Calculated properties

harmonic transition-state theory on RPBE//rev-vdW-DF2 gives transfer of the cyclic CH<sub>2</sub>CHCHCHCHCH ligand from adsorbed Ru(cyclo[CH<sub>2</sub>CHCHCHCHCH])(C<sub>6</sub>H<sub>6</sub>) to the Ru(10-15) surface, giving Ru(C<sub>6</sub>H<sub>6</sub>)* and cyclo[CH<sub>2</sub>CHCHCHCHCH]* a log10 of the forward rate constant in s⁻¹ (200 °C) of 10.1, a log10 of the forward rate constant in s⁻¹ (300 °C) of 10.7, a log10 of the forward rate constant in s⁻¹ (400 °C) of 11.1 and a log10 of the backward rate constant in s⁻¹ (300 °C, per site at unit coverages) of 3.0.
harmonic transition-state theory on rev-vdW-DF2 gives H-H bond scission in adsorbed H<sub>2</sub> to give 2 H* on Ir(111) precovered by 16.5 Si nm⁻² (periodic surface cell of 1.03 square nanometres) (remark: this method missed its lab check on clean surfaces' barriers; the surface itself rearranges; the layer has a lower arrangement that the search missed; the layer is metastable) a log10 of the forward rate constant in s⁻¹ (200 °C) of 3.0, a log10 of the forward rate constant in s⁻¹ (300 °C) of 4.1 and a log10 of the forward rate constant in s⁻¹ (400 °C) of 4.9.
harmonic transition-state theory on optB88-vdW//rev-vdW-DF2 predicts that CHCHCHCHC* dissociation into CHCHCHC* and CH* on the Al/Rh-terminated RhAl(110) surface (remark: the same calculation in rev-vdW-DF2 missed its lab check on barriers) has a log10 of the forward rate constant in s⁻¹ (200 °C) of -3.1, a log10 of the forward rate constant in s⁻¹ (300 °C) of -0.3, a log10 of the forward rate constant in s⁻¹ (400 °C) of 1.6 and a log10 of the backward rate constant in s⁻¹ (300 °C, per site at unit coverages) of 4.6.
harmonic transition-state theory on rev-vdW-DF2 gives the cleavage of adsorbed SiH<sub>4</sub> into adsorbed SiH<sub>3</sub> and one H adatom on the Si-terminated (021) face of TiSi<sub>2</sub> in the C49 structure (lattice constants ordered a < c < b) (remark: this method missed its lab check on barriers) a log10 of the forward rate constant in s⁻¹ (200 °C) of 12.1, a log10 of the forward rate constant in s⁻¹ (300 °C) of 12.1, a log10 of the forward rate constant in s⁻¹ (400 °C) of 12.1, a log10 of the backward rate constant in s⁻¹ (300 °C, per site at unit coverages) of 2.7 and a log10 of the reaction probability per collision from the gas (300 °C) of -1.3.
harmonic transition-state theory on RPBE//rev-vdW-DF2 predicts that dissociation of adsorbed CH<sub>3</sub>CH(CH<sub>3</sub>)NCHCHNC(CH<sub>2</sub>)CH<sub>3</sub> into adsorbed CH<sub>3</sub>CH(CH<sub>3</sub>)NCHCNC(CH<sub>2</sub>)CH<sub>3</sub> and an adsorbed H atom on Ni-terminated δ-Ni<sub>2</sub>Si(100) (axes b < a < c) has a log10 of the forward rate constant in s⁻¹ (200 °C) of 13.0, a log10 of the forward rate constant in s⁻¹ (300 °C) of 13.1, a log10 of the forward rate constant in s⁻¹ (400 °C) of 13.1, a log10 of the backward rate constant in s⁻¹ (300 °C, per site at unit coverages) of 7.5 and a log10 of the reaction probability per collision from the gas (300 °C) of -3.3.
harmonic transition-state theory on rev-vdW-DF2 gives the reaction Co(EtCp)* + O* → Co(cyclo[C(CHCH3)CHCHCHCH])* + OH* on Co(0001) (remark: this method missed its lab check on barriers) a log10 of the forward rate constant in s⁻¹ (200 °C, per site at unit coverages) of 3.0, a log10 of the forward rate constant in s⁻¹ (300 °C, per site at unit coverages) of 4.8, a log10 of the forward rate constant in s⁻¹ (400 °C, per site at unit coverages) of 6.0 and a log10 of the backward rate constant in s⁻¹ (300 °C, per site at unit coverages) of 8.0.
harmonic transition-state theory on rev-vdW-DF2 predicts that the reaction MoCl5* + H* → MoCl4* + HCl* on Mo(110) precovered with 10.7 H per nm² (1.12 nm² cell) (remark: this method missed its lab check on clean surfaces' barriers; the layer rearranges into a higher form than its reference, and a lower one may exist; an adsorbed state may be short-lived; it may split as it lands; a ligand has nearly left the adsorbed molecule; only an estimate, as no saddle converged; may be too fast, as any rise to the separated fragments isn't counted) has a log10 of the forward rate constant in s⁻¹ (200 °C, per site at unit coverages) of -5.6, a log10 of the forward rate constant in s⁻¹ (300 °C, per site at unit coverages) of -2.3 and a log10 of the forward rate constant in s⁻¹ (400 °C, per site at unit coverages) of 0.0.
harmonic transition-state theory on RPBE//rev-vdW-DF2 predicts that SiCl<sub>3</sub>I* → SiCl<sub>3</sub>* + I* on the Si-terminated (10-11) surface of hexagonal MoSi<sub>2</sub> (remark: the reactant is unbound in this method, so this means little) has a log10 of the forward rate constant in s⁻¹ (200 °C) of 6.4, a log10 of the forward rate constant in s⁻¹ (300 °C) of 7.5 and a log10 of the forward rate constant in s⁻¹ (400 °C) of 8.3.
harmonic transition-state theory on optB88-vdW//rev-vdW-DF2 gives SiOC(CF<sub>3</sub>)(CHC(CF<sub>3</sub>)(O))* dissociation to Si* + hfac* on the (211) facet of rhodium (hfac: hexafluoroacetylacetonate) (remark: the same calculation in rev-vdW-DF2 missed its lab check on barriers; the barrier may be too low, as DFT didn't follow the whole path) a log10 of the forward rate constant in s⁻¹ (200 °C) of 0.3, a log10 of the forward rate constant in s⁻¹ (300 °C) of 2.4, a log10 of the forward rate constant in s⁻¹ (400 °C) of 3.9 and a log10 of the backward rate constant in s⁻¹ (300 °C, per site at unit coverages) of 5.3.
harmonic transition-state theory on optB88-vdW//rev-vdW-DF2 gives HCN(ads) → CH(ads) + N(ads) on Al-terminated RuAl(100) (remark: the same calculation in rev-vdW-DF2 missed its lab check on barriers) a log10 of the forward rate constant in s⁻¹ (200 °C) of -2.5, a log10 of the forward rate constant in s⁻¹ (300 °C) of 0.3, a log10 of the forward rate constant in s⁻¹ (400 °C) of 2.3, a log10 of the backward rate constant in s⁻¹ (300 °C, per site at unit coverages) of 1.6 and a log10 of the reaction probability per collision from the gas (300 °C) of -4.2.
harmonic transition-state theory on optB88-vdW//rev-vdW-DF2 gives CCHCHCHC(a) → CHCHCHC(a) + C(a) on TiAl(110) (γ phase, Al-terminated) (remark: the same calculation in rev-vdW-DF2 missed its lab check on barriers) a log10 of the forward rate constant in s⁻¹ (200 °C) of -3.8, a log10 of the forward rate constant in s⁻¹ (300 °C) of -1.0, a log10 of the forward rate constant in s⁻¹ (400 °C) of 1.0 and a log10 of the backward rate constant in s⁻¹ (300 °C, per site at unit coverages) of 0.4.
harmonic transition-state theory on rev-vdW-DF2 gives the chain-breaking step C6* → CCCC* + C2* on the Al/Sc-terminated Al<sub>3</sub>Sc(111) slab (chain-C6: a chain of bare carbon atoms) (remark: this method missed its lab check on barriers) a log10 of the forward rate constant in s⁻¹ (200 °C) of 0.0, a log10 of the forward rate constant in s⁻¹ (300 °C) of 2.2 and a log10 of the forward rate constant in s⁻¹ (400 °C) of 3.8.
harmonic transition-state theory on optB88-vdW//rev-vdW-DF2 predicts that CH<sub>3</sub>CH<sub>2</sub>CH<sub>2</sub>* → CH<sub>3</sub>CHCH<sub>2</sub>* + H* on Co/Si-terminated CoSi(100) (remark: the same calculation in rev-vdW-DF2 missed its lab check on barriers) has a log10 of the forward rate constant in s⁻¹ (200 °C) of 5.9, a log10 of the forward rate constant in s⁻¹ (300 °C) of 7.2, a log10 of the forward rate constant in s⁻¹ (400 °C) of 8.1 and a log10 of the backward rate constant in s⁻¹ (300 °C, per site at unit coverages) of 7.5.
harmonic transition-state theory on r2SCAN+rVV10//rev-vdW-DF2 predicts that the reaction Al(CH3)3* → Al(CH3)2* + CH3* on W(110) (remark: the same calculation in rev-vdW-DF2 missed its lab check on barriers; the saddle is mainly another motion than the bond's breaking) has a log10 of the forward rate constant in s⁻¹ (200 °C) of 11.9, a log10 of the forward rate constant in s⁻¹ (300 °C) of 12.2, a log10 of the forward rate constant in s⁻¹ (400 °C) of 12.3, a log10 of the backward rate constant in s⁻¹ (300 °C, per site at unit coverages) of 4.9 and a log10 of the reaction probability per collision from the gas (300 °C) of 0.0.
harmonic transition-state theory on r2SCAN+rVV10//rev-vdW-DF2 predicts that the reaction cyclo[CH(SiCl)CHCHCHCH]* → (Cp)* + SiCl* on Si-terminated ZrSi2(021) (axes c < a < b) (remark: the same calculation in rev-vdW-DF2 missed its lab check on barriers) has a log10 of the forward rate constant in s⁻¹ (200 °C) of 10.0, a log10 of the forward rate constant in s⁻¹ (300 °C) of 10.7, a log10 of the forward rate constant in s⁻¹ (400 °C) of 11.2 and a log10 of the backward rate constant in s⁻¹ (300 °C, per site at unit coverages) of 4.4.
harmonic transition-state theory on rev-vdW-DF2 gives CH<sub>3</sub>NH<sub>2</sub>* dissociation into CH<sub>3</sub>* and NH<sub>2</sub>* on the Ni/Si-terminated NiSi(111) surface (remark: this method missed its lab check on barriers) a log10 of the forward rate constant in s⁻¹ (200 °C) of -2.2, a log10 of the forward rate constant in s⁻¹ (300 °C) of 0.8, a log10 of the forward rate constant in s⁻¹ (400 °C) of 3.0, a log10 of the backward rate constant in s⁻¹ (300 °C, per site at unit coverages) of -11.0 and a log10 of the reaction probability per collision from the gas (300 °C) of -3.8.
harmonic transition-state theory on optB88-vdW//rev-vdW-DF2 gives the reaction (MeCp)* → cyclo[C(CH2)CHCHCHCH]* + H* on Pt(111) (remark: the same calculation in rev-vdW-DF2 missed its lab check on barriers) a log10 of the forward rate constant in s⁻¹ (200 °C) of 5.5, a log10 of the forward rate constant in s⁻¹ (300 °C) of 6.9, a log10 of the forward rate constant in s⁻¹ (400 °C) of 7.9 and a log10 of the backward rate constant in s⁻¹ (300 °C, per site at unit coverages) of 3.7.
harmonic transition-state theory on r2SCAN+rVV10//rev-vdW-DF2 predicts that the reaction Ti(CH3CH(CH3)O)2(NH2)* → Ti(CH3CH(CH3)O)(NH2)* + CH3CH(CH3)O* on N/Ti-terminated TiN(100) (remark: the same calculation in rev-vdW-DF2 missed its lab check on barriers) has a log10 of the forward rate constant in s⁻¹ (200 °C) of -2.3, a log10 of the forward rate constant in s⁻¹ (300 °C) of 0.4, a log10 of the forward rate constant in s⁻¹ (400 °C) of 2.3 and a log10 of the backward rate constant in s⁻¹ (300 °C, per site at unit coverages) of 7.6.
harmonic transition-state theory on RPBE//rev-vdW-DF2 predicts that SiI* → I* + Si* on the Si-terminated (10-12) surface of TaSi<sub>2</sub> (remark: the saddle is mainly another motion than the bond's breaking) has a log10 of the forward rate constant in s⁻¹ (200 °C) of 6.1, a log10 of the forward rate constant in s⁻¹ (300 °C) of 7.2 and a log10 of the forward rate constant in s⁻¹ (400 °C) of 8.0.
harmonic transition-state theory on RPBE//rev-vdW-DF2 gives the reaction NbCp(CO)3* → Nb(CO)3* + (Cp)* on Si-terminated NbSi2(10-12) (remark: the surface itself rearranges; the saddle has no imaginary mode on a rigid slab; the barrier may be too low, as DFT didn't follow the whole path; the barrier may be far too high, as the path may not begin at the reactant's lowest pose; DFT didn't follow the whole path) a log10 of the forward rate constant in s⁻¹ (200 °C) of -6.5, a log10 of the forward rate constant in s⁻¹ (300 °C) of -3.1 and a log10 of the forward rate constant in s⁻¹ (400 °C) of -0.7.
harmonic transition-state theory on rev-vdW-DF2 predicts that the HfSi(210) surface reaction SiHCl* → SiCl* + H* (Si-terminated slab, cell edges b < c < a) (remark: this method missed its lab check on barriers) has a log10 of the forward rate constant in s⁻¹ (200 °C) of 9.0, a log10 of the forward rate constant in s⁻¹ (300 °C) of 9.8, a log10 of the forward rate constant in s⁻¹ (400 °C) of 10.3 and a log10 of the backward rate constant in s⁻¹ (300 °C, per site at unit coverages) of 11.3.
harmonic transition-state theory on optB88-vdW//rev-vdW-DF2 predicts that dissociation of adsorbed Si<sub>2</sub>H<sub>6</sub> into 2 adsorbed SiH<sub>3</sub> on the Si-terminated tetragonal WSi<sub>2</sub>(112) surface (remark: the same calculation in rev-vdW-DF2 missed its lab check on barriers) has a log10 of the forward rate constant in s⁻¹ (200 °C) of 5.3, a log10 of the forward rate constant in s⁻¹ (300 °C) of 6.5, a log10 of the forward rate constant in s⁻¹ (400 °C) of 7.3, a log10 of the backward rate constant in s⁻¹ (300 °C, per site at unit coverages) of -5.3 and a log10 of the reaction probability per collision from the gas (300 °C) of -4.9.
harmonic transition-state theory on optB88-vdW//rev-vdW-DF2 gives Al(C<sub>2</sub>H<sub>5</sub>)<sub>2</sub>Cl* → Al(C<sub>2</sub>H<sub>5</sub>)Cl* + C<sub>2</sub>H<sub>5</sub>* on Al-terminated Al<sub>3</sub>Ta(110) (remark: the same calculation in rev-vdW-DF2 missed its lab check on barriers; no saddle was found on the path) a log10 of the forward rate constant in s⁻¹ (200 °C) of 11.8, a log10 of the forward rate constant in s⁻¹ (300 °C) of 12.3, a log10 of the forward rate constant in s⁻¹ (400 °C) of 12.6, a log10 of the backward rate constant in s⁻¹ (300 °C, per site at unit coverages) of 13.1 and a log10 of the reaction probability per collision from the gas (300 °C) of 0.0.